{"compound": "hexagonal Nb2NiAl3", "space_group": "#194", "method": "r2SCAN-L", "remark": "doubtful: it includes the strain energy of another functional's geometry", "ΔEf [eV per atom]": -0.57}
{"compound": "monoclinic Li4Co7O16", "space_group": "#4", "method": "CAM-B3LYP", "magnetization M [μB per atom]": 0.41}
{"compound": "orthorhombic CrMnSb2O8", "space_group": "#65", "system": "+1.5% shear deformation between [010] and [100]", "method": "optPBE-vdW", "magnetization M [μB per atom]": 0.57}
{"compound": "rhombohedral RuCo3Cu", "space_group": "#160", "method": "r2SCAN", "magnetization M [μB per atom]": 1.21}
{"compound": "cubic HgCu7", "space_group": "#225", "method": "r2SCAN", "volume [Å^3/atom]": 12.7}
{"compound": "tetragonal YHg2Al2", "space_group": "#139", "method": "PBEsol", "remark": "without LO-TO splitting", "highest-frequency Γ mode without LO–TO splitting [cm-1]": 283}
{"compound": "trigonal SnB2O3F2", "space_group": "#157", "method": "WC", "volume [Å^3/atom]": 10.3}
{"compound": "BaPbAu2As2", "space_group": "P-3m1", "system": "+1.6% biaxial strain in the (11-20) plane", "method": "MVS", "electronic density of states near the Fermi level (within about 0.2 eV) [states/eV per atom]": 0.142}